Calculated properties

We ran DFT (LDA) on Cu_Y× in Y-Pt-Cu compound YPtCu4 (F-43m, cubic) (supercell size: 24 atoms) and found that its mean outward shift of the defect site's first shell of neighbours is -0.066 Å and its largest shift of a host atom is 0.081 Å. When V_Cd× in spinel Cr2CdSe4 (Fd-3m, cubic) (supercell size: 28 atoms) is calculated with DFT (r2SCAN), the mean outward shift of the defect site's first shell of neighbours is -0.072 Å and the largest shift of a host atom is 0.074 Å. When V_Sc× in rock-salt ScP (supercell size: 32 atoms) is calculated with DFT-PBE, the mean outward shift of the defect site's first shell of neighbours is 0.013 Å and the largest shift of a host atom is 0.028 Å. When V_Al× (next to 4 P) in Al2In2P3As (P1, triclinic) (biaxially strained by +0.5% in the (001) plane (ordered-cell indices), supercell of 32 atoms) is calculated with DFT-PBEsol, the mean outward shift of the defect site's first shell of neighbours is -0.149 Å and the largest shift of a host atom is 0.322 Å. We ran DFT-PBEsol on Ag_Sb× in rhombohedral AgSbTe2 (supercell size: 28 atoms) and found that its mean outward shift of the defect site's first shell of neighbours is -0.084 Å and its largest shift of a host atom is 0.105 Å. We ran DFT-PBEsol on a neutral N vacancy (next to 6 Ti) in Ti2VCN2 (P3m1) (24-atom cell) and found that its mean outward shift of the defect site's first shell of neighbours is 0.053 Å and its largest shift of a host atom is 0.059 Å. We ran rev-vdW-DF2 on a neutral W vacancy in WMoSe4 (Pmmn) (24-atom cell) and found that its mean outward shift of the defect site's first shell of neighbours is -0.053 Å and its largest shift of a host atom is 0.066 Å. We ran DFT-PBEsol on a neutral Ga-on-Al antisite (next to 4 N) in GaAlNAs (P3m1) (32-atom cell) and found that its mean outward shift of the defect site's first shell of neighbours is 0.079 Å and its largest shift of a host atom is 0.095 Å. When V_In× in Sc3InN4 (scandium indium nitride) (Fmmm, orthorhombic) (supercell size: 32 atoms) is calculated with DFT-PBE, the mean outward shift of the defect site's first shell of neighbours is 0.073 Å and the largest shift of a host atom is 0.095 Å. We ran DFT-PBEsol on V_O× in BaTa3O6 (barium tantalum oxide) (Cm, monoclinic) (supercell size: 30 atoms) and found that its mean outward shift of the defect site's first shell of neighbours is 0.007 Å and its largest shift of a host atom is 0.107 Å. We ran rev-vdW-DF2 on W_Mo× in WMoO6 (tungsten molybdenum oxide) (Pm, monoclinic) (supercell size: 32 atoms) and found that its mean outward shift of the defect site's first shell of neighbours is 0.007 Å and its largest shift of a host atom is 0.030 Å. When Ge_Pd× (site 5 of 5) in Pd5PtGeSi2 (P1, triclinic) (supercell size: 27 atoms) is calculated with DFT (r2SCAN), the mean outward shift of the defect site's first shell of neighbours is 0.040 Å and the largest shift of a host atom is 0.234 Å.